{"formula": "PtSe4Sn", "case": "two-dimensional (2D) nanosheet", "xc": "DFT-PBEsol", "electron affinity [eV]": 4.64}